When TiW2Al9 intermetallic [Fmmm] is calculated with r2SCAN, the density ρ is 6.065 g/cm^3, the mean nearest-neighbor separation is 2.672 Å, the unit-cell edge length a is 5.365 Å, the b-axis lattice constant is 8.338 Å, the length of lattice vector c is 16.12 Å and the mean nearest-neighbour (NN) distance of titanium for a coordination number of 12 is 2.769 Å.
We ran r2SCAN+rVV10 on Ge2Bi3SbTe8 [Pm] and found that its density ρ is 7.034 g/cm^3, its mean nearest-neighbor separation is 2.991 Å, its unit-cell edge length a is 7.486 Å, its b-axis lattice constant is 4.318 Å, its length of lattice vector c is 14.20 Å and its β (conventional cell) is 100.0 °.
When AlAgSeS [I212121] is calculated with HSE06, the density ρ is 4.447 g/cm^3, the mean nearest-neighbor separation is 2.378 Å, the unit-cell edge length a is 5.792 Å, the b-axis lattice constant is 5.949 Å, the length of lattice vector c is 10.66 Å and the mean nearest-neighbour (NN) distance of sulfur for a coordination number of 4 is 2.429 Å.
When Zn2Ag3CuSi2S8 [P1] is calculated with HSE06, the density ρ is 4.238 g/cm^3, the mean nearest-neighbor separation is 2.241 Å, the unit-cell edge length a is 6.382 Å, the b-axis lattice constant is 6.895 Å, the length of lattice vector c is 7.397 Å and the mean nearest-neighbour (NN) distance of copper for a coordination number of 4 is 2.374 Å.
We ran PBEsol on Ir4Co6AgRh intermetallic [Fmm2] and found that its density ρ is 14.76 g/cm^3, its mean nearest-neighbor separation is 2.519 Å, its unit-cell edge length a is 5.282 Å, its b-axis lattice constant is 7.267 Å, its length of lattice vector c is 15.64 Å and its mean nearest-neighbour (NN) distance of silver for a coordination number of 12 is 2.622 Å.
We ran PBEsol on AuAgSb2Te2 [Cm] and found that its density ρ is 8.440 g/cm^3, its mean nearest-neighbor separation is 2.777 Å, its mean nearest-neighbour (NN) distance of silver for a coordination number of 7 is 2.887 Å and its mean nearest-neighbour (NN) distance of gold for a coordination number of 7 is 2.877 Å.
We ran r2SCAN+D3(BJ) on ordered Ta0.5Nb0.5Se4I0.5Cl0.5 [P1] and found that its density ρ is 5.779 g/cm^3, its mean nearest-neighbor separation is 2.543 Å, its unit-cell edge length a is 6.577 Å, its b-axis lattice constant is 7.173 Å, its length of lattice vector c is 7.484 Å and its mean nearest-neighbour (NN) distance of tantalum for a coordination number of 8 is 2.645 Å.
We ran PBEsol on the hafnium palladium sulfide Hf2PdS6 [P-1] and found that its density ρ is 5.977 g/cm^3, its mean nearest-neighbor separation is 2.319 Å, its unit-cell edge length a is 3.393 Å, its b-axis lattice constant is 5.901 Å, its length of lattice vector c is 9.787 Å and its mean nearest-neighbour (NN) distance of hafnium for a coordination number of 7 is 2.589 Å.
We ran HSE06 on K2TeBr4 [I4/mmm] and found that its density ρ is 3.307 g/cm^3, its mean nearest-neighbor separation is 2.964 Å, its unit-cell edge length a is 7.786 Å, its length of lattice vector c is 8.703 Å and its average distance between each Br atom and its closest neighbour is 2.746 Å.
We ran PBEsol on ordered Y2Co2In0.5Ga0.5 [P4/m] and found that its density ρ is 6.997 g/cm^3, its mean nearest-neighbor separation is 2.550 Å, its unit-cell edge length a is 6.827 Å, its length of lattice vector c is 3.951 Å, its mean nearest-neighbour (NN) distance of indium for a coordination number of 4 is 2.844 Å and its mean nearest-neighbour (NN) distance of gallium for a coordination number of 4 is 2.649 Å.
We ran r2SCAN on Rh4NiPdZn6 [I4/mmm] and found that its density ρ is 10.16 g/cm^3, its mean nearest-neighbor separation is 2.569 Å, its unit-cell edge length a is 4.226 Å, its length of lattice vector c is 17.74 Å, its mean nearest-neighbour (NN) distance of palladium for a coordination number of 8 is 2.572 Å and its mean nearest-neighbour (NN) distance of nickel for a coordination number of 8 is 2.572 Å.
When the barium molybdenum oxide BaMo2O6 [C2/m] is calculated with r2SCAN, the density ρ is 5.189 g/cm^3, the mean nearest-neighbor separation is 1.968 Å, the unit-cell edge length a is 5.022 Å, the b-axis lattice constant is 9.036 Å, the length of lattice vector c is 6.033 Å and the β (conventional cell) is 96.12 °.
When the francium sodium silver sulfide Fr4NaAg3S4 [C2/m] is calculated with r2SCAN, the density ρ is 5.298 g/cm^3, the mean nearest-neighbor separation is 2.800 Å, the unit-cell edge length a is 15.84 Å, the b-axis lattice constant is 7.228 Å, the length of lattice vector c is 8.836 Å and the β (conventional cell) is 122.1 °.
We ran r2SCAN on ordered MgPd5Al1.5Ga0.5 [Amm2] and found that its density ρ is 8.885 g/cm^3, its mean nearest-neighbor separation is 2.626 Å, its unit-cell edge length a is 5.785 Å, its b-axis lattice constant is 5.790 Å, its length of lattice vector c is 14.10 Å and its mean nearest-neighbour (NN) distance of aluminum for a coordination number of 12 is 2.680 Å.
When La3BiIn4O12 [Pm] is calculated with r2SCAN, the density ρ is 7.546 g/cm^3, the mean nearest-neighbor separation is 2.204 Å, the unit-cell edge length a is 5.701 Å, the b-axis lattice constant is 8.241 Å, the length of lattice vector c is 5.981 Å and the β (conventional cell) is 90.68 °.
We ran r2SCAN on Li8Rh4AlGa3 [P-43m] and found that its density ρ is 5.563 g/cm^3, its mean nearest-neighbor separation is 2.560 Å, its unit-cell edge length a is 5.943 Å, its mean nearest-neighbour (NN) distance of gallium for a coordination number of 8 is 2.573 Å and its mean nearest-neighbour (NN) distance of aluminum for a coordination number of 8 is 2.574 Å.
When MgCd7Ga intermetallic [Fmm2] is calculated with PBEsol, the density ρ is 7.918 g/cm^3, the mean nearest-neighbor separation is 3.043 Å, the unit-cell edge length a is 4.347 Å, the b-axis lattice constant is 13.04 Å, the length of lattice vector c is 13.03 Å and the mean nearest-neighbour (NN) distance of cadmium for a coordination number of 12 is 3.076 Å.
We ran r2SCAN on nickel titanium (TiNi) [Cmcm] and found that its density ρ is 6.573 g/cm^3, its mean nearest-neighbor separation is 2.522 Å, its unit-cell edge length a is 2.888 Å, its b-axis lattice constant is 18.50 Å, its length of lattice vector c is 4.032 Å and its mean nearest-neighbour (NN) distance of nickel for a coordination number of 11 is 2.623 Å. When TiNi (austenite, Pm-3m) is measured, the density is 6.45 g/cm³ (typical value for wire).
When RuAl3 intermetallic [P42/mnm] is calculated with HSE06, the density ρ is 4.413 g/cm^3, the mean nearest-neighbor separation is 2.436 Å, the unit-cell edge length a is 6.464 Å, the length of lattice vector c is 6.556 Å and the mean nearest-neighbour (NN) distance of ruthenium for a coordination number of 9 is 2.534 Å.
We ran HSE06 on ordered Mg0.25Cd0.125Hg0.125Zn0.5Te [Amm2] and found that its density ρ is 5.388 g/cm^3, its mean nearest-neighbor separation is 2.710 Å, its unit-cell edge length a is 8.909 Å, its b-axis lattice constant is 8.907 Å, its length of lattice vector c is 12.77 Å and its mean nearest-neighbour (NN) distance of cadmium for a coordination number of 4 is 2.826 Å.
We ran r2SCAN on Y5LaPSb5 [Cm] and found that its density ρ is 5.728 g/cm^3, its mean nearest-neighbor separation is 3.006 Å, its unit-cell edge length a is 7.577 Å, its b-axis lattice constant is 13.12 Å, its length of lattice vector c is 7.569 Å and its β (conventional cell) is 109.4 °.
When ordered Zn0.75Cd0.25S0.25Se0.25Te0.5 [Amm2] is calculated with PBEsol, the density ρ is 5.456 g/cm^3, the mean nearest-neighbor separation is 2.477 Å, the unit-cell edge length a is 4.193 Å, the b-axis lattice constant is 8.315 Å, the length of lattice vector c is 11.78 Å and the mean nearest-neighbour (NN) distance of cadmium for a coordination number of 4 is 2.643 Å.
We ran r2SCAN on Zr2TaNb2Fe intermetallic [C2/m] and found that its density ρ is 9.016 g/cm^3, its mean nearest-neighbor separation is 2.746 Å, its unit-cell edge length a is 8.808 Å, its b-axis lattice constant is 5.582 Å, its length of lattice vector c is 5.222 Å and its β (conventional cell) is 119.8 °.
We ran r2SCAN on the titanium molybdenum silicide Ti5MoSi4 [P4/m] and found that its density ρ is 4.981 g/cm^3, its mean nearest-neighbor separation is 2.484 Å, its unit-cell edge length a is 6.592 Å, its length of lattice vector c is 3.434 Å and its mean nearest-neighbour (NN) distance of titanium for a coordination number of 4 is 2.581 Å.